Simulation summary

Pca2₁ Hf₀.₅Zr₀.₅O₂ with 6.25% Y on cation sites and 3.12% H on anion sites, σ = 0, Hf₁₅Zr₁₅Y₂O₆₂H₂ SQS (one configuration), monodomain, direction 1 = longest axis, direction 3 = +P defined from the fluorite structure by PBEsol (remark: not checked against measurements) -> piezoelectric stress constant e33 -1.36 C m⁻², piezoelectric stress constant e31 -1.33 C m⁻², piezoelectric stress constant e32 -1.50 C m⁻², piezoelectric stress constant e15 -0.18 C m⁻², piezoelectric stress constant e24 0.68 C m⁻²
polar orthorhombic (Pca21) HfO2 with Gd on 12.5% of the cation sites and F on 6.25% of the anion sites, stress-free, one quasi-random Hf28Gd4O60F4 cell, single domain, axis 1 the long one and 3 along the polarization as counted from fluorite by r²SCAN+rVV10 (remark: not checked against measurements) -> piezoelectric stress constant e33 -1.24 C m⁻², piezoelectric stress constant e31 -1.10 C m⁻², piezoelectric stress constant e32 -1.16 C m⁻², piezoelectric stress constant e15 -0.14 C m⁻², piezoelectric stress constant e24 0.65 C m⁻²
Pca2₁ Hf₀.₇₅Zr₀.₂₅O₂ with 6.25% Si on the cation sites, σ = 0, Hf₂₃Zr₇Si₂O₆₄ SQS (one configuration), monodomain, direction 1 = longest axis, direction 3 = +P defined from the fluorite structure by PBEsol (remark: not checked against measurements) -> piezoelectric stress constant e33 -1.96 C m⁻², piezoelectric stress constant e31 -2.41 C m⁻², piezoelectric stress constant e32 -1.61 C m⁻², piezoelectric stress constant e15 -0.57 C m⁻², piezoelectric stress constant e24 0.89 C m⁻²
polar orthorhombic (Pca21) HfO2 with Sc on 6.25% of the cation sites and V on 6.25% of the cation sites, stress-free, one quasi-random Hf28Sc2V2O64 cell, single domain, axis 1 the long one and 3 along the polarization as counted from fluorite by HSE06 (remark: not checked against measurements) -> piezoelectric stress constant e33 -1.78 C m⁻², piezoelectric stress constant e31 -2.75 C m⁻², piezoelectric stress constant e32 -1.86 C m⁻², piezoelectric stress constant e15 -0.65 C m⁻², piezoelectric stress constant e24 0.36 C m⁻²
Pca2₁ HfO₂ with 12.5% V on cation sites and 6.25% N on anion sites, σ = 0, Hf₂₈V₄O₆₀N₄ SQS (one configuration), monodomain, direction 1 = longest axis, direction 3 = +P defined from the fluorite structure by PBEsol (remark: not checked against measurements) -> piezoelectric stress constant e33 -1.88 C m⁻², piezoelectric stress constant e31 -2.68 C m⁻², piezoelectric stress constant e32 -1.50 C m⁻², piezoelectric stress constant e15 -0.47 C m⁻², piezoelectric stress constant e24 0.58 C m⁻²
Pca2₁ Hf₀.₅Zr₀.₅O₂ with 3.12% Sc on cation sites and 1.56% H on anion sites, σ = 0, Zr₁₆Hf₁₅ScO₆₃H SQS (one configuration), monodomain, direction 1 = longest axis, direction 3 = +P defined from the fluorite structure by LDA (remark: not checked against measurements) -> piezoelectric stress constant e33 -1.54 C m⁻², piezoelectric stress constant e31 -1.16 C m⁻², piezoelectric stress constant e32 -1.49 C m⁻², piezoelectric stress constant e15 -0.17 C m⁻², piezoelectric stress constant e24 0.71 C m⁻²
polar orthorhombic (Pca21) ZrO₂ with Ca on 6.25% of the cation sites and compensating vacancies on 3.12% of the O sites, ε_biax = 0%, (111) film, one Zr₃₀Ca₂O₆₂ SQS, monodomain, axes: 1 long, 3 along P (P = 0 in fluorite) by r2SCAN (remark: not checked against measurements; the polar phase is strongly distorted) -> piezoelectric stress constant e33 0.27 C m⁻², piezoelectric stress constant e31 0.66 C m⁻², piezoelectric stress constant e32 -1.14 C m⁻², piezoelectric stress constant e15 0.14 C m⁻², piezoelectric stress constant e24 0.86 C m⁻²
wurtzite GaN with Ca on 16.7% of the cation sites and Zr on 16.7% of the cation sites, (0001) film at -2% biaxial strain, one quasi-random Ga32Ca8Zr8N48 cell, single domain by r2SCAN (remark: not checked against measurements) -> piezoelectric stress constant e33 0.83 C m⁻², piezoelectric stress constant e31 -0.71 C m⁻², piezoelectric stress constant e15 -0.44 C m⁻², e31,f -1.08 C m⁻²
Sc/P co-substituted Pca2₁ HfO₂ (Sc on 6.25% of cation sites, P on 6.25% of cation sites), σ = 0, Hf₂₈Sc₂P₂O₆₄ SQS (one configuration), monodomain, direction 1 = longest axis, direction 3 = +P defined from the fluorite structure by LDA (remark: not checked against measurements) -> piezoelectric stress constant e33 -1.43 C m⁻², piezoelectric stress constant e31 -1.05 C m⁻², piezoelectric stress constant e32 -1.62 C m⁻², piezoelectric stress constant e15 -0.18 C m⁻², piezoelectric stress constant e24 1.21 C m⁻²
wurtzite ZnO with Mn on 16.7% of the cation sites, stress-free, one quasi-random Zn40Mn8O48 cell, single domain by HSE06 (remark: not checked against measurements) -> piezoelectric stress constant e33 1.17 C m⁻², piezoelectric stress constant e31 -0.57 C m⁻², piezoelectric stress constant e15 -0.43 C m⁻², e31,f -1.17 C m⁻²
wurtzite ZnO with Na on 16.7% of the cation sites and Y on 16.7% of the cation sites, stress-free, one quasi-random Zn32Na8Y8O48 cell, single domain by r²SCAN+rVV10 (remark: not checked against measurements; functionals disagree widely) -> piezoelectric stress constant e33 1.58 C m⁻²
wurtzite GaN with Fe on 16.7% of the cation sites, stress-free, one quasi-random Ga40Fe8N48 cell, single domain by r2SCAN (remark: not checked against measurements; an electronic state is unsure) -> piezoelectric stress constant e33 0.72 C m⁻², piezoelectric stress constant e31 -0.38 C m⁻², piezoelectric stress constant e15 -0.23 C m⁻², e31,f -0.59 C m⁻²
La/Ta co-substituted Pca2₁ Hf₀.₅Zr₀.₅O₂ (La on 6.25% of cation sites, Ta on 6.25% of cation sites), ε_biax = +2%, (001) film, one Hf₁₄Zr₁₄La₂Ta₂O₆₄ SQS, monodomain, axes: 1 long, 3 along P (P = 0 in fluorite) by PBEsol (remark: not checked against measurements) -> piezoelectric stress constant e33 -2.34 C m⁻², piezoelectric stress constant e31 -3.61 C m⁻², piezoelectric stress constant e32 -2.17 C m⁻², piezoelectric stress constant e15 -0.65 C m⁻², piezoelectric stress constant e24 0.43 C m⁻²
wurtzite AlN alloyed with Ga and Gd at 4.17% and 4.17% of the cation sites, respectively, stress-free, Al₄₄Ga₂Gd₂N₄₈ SQS supercell, one configuration, monodomain by LDA (remark: not checked against measurements) -> piezoelectric stress constant e33 1.64 C m⁻², piezoelectric stress constant e31 -0.65 C m⁻², piezoelectric stress constant e15 -0.39 C m⁻², e31,f -1.20 C m⁻²
Ca-doped wurtzite ZnS with Ca on 8.33% of cation sites, stress-free, Zn₄₄Ca₄S₄₈ SQS supercell, one configuration, monodomain by r2SCAN (remark: not checked against measurements) -> piezoelectric stress constant e33 0.52 C m⁻², piezoelectric stress constant e31 -0.20 C m⁻², piezoelectric stress constant e15 -0.12 C m⁻², e31,f -0.42 C m⁻²